First-principles data

ZrTaC2 (P4/mmm) was studied in TPSS, where its E_form equals -0.88 eV/atom.
Within rev-vdW-DF2, Ti2TaCo3 (Cm) (remark: doubtful: it includes the strain energy of another functional's geometry) is found to have an E_form of -0.20 eV/atom.
AgHF2 (R-3m) was studied in rSCAN (remark: doubtful: it includes the strain energy of another functional's geometry), where its E_form equals -1.41 eV/atom.
Within LDA, MnCoS (F-43m) is found to have an E_form of -0.20 eV/atom.
Within PET-OMat-S (machine-learned potential), LaAl2N3 (P-3m1) is found to have an E_form of -0.91 eV/atom.
In4AlPSb4 (P4mm) was studied in r²SCAN (remark: doubtful: it includes the strain energy of another functional's geometry), where its E_form equals 0.12 eV/atom.
Si3GeO8 (Pmmm) was studied in GGA-PBEsol, where its E_form equals -2.54 eV/atom.
Experiment gives ThSi2 (phase not stated) a formation enthalpy of -42 kcal/mol (298 K). Within r2SCAN+SOC, ThSi2 (Fm-3m) is found to have an E_form of 0.24 eV/atom.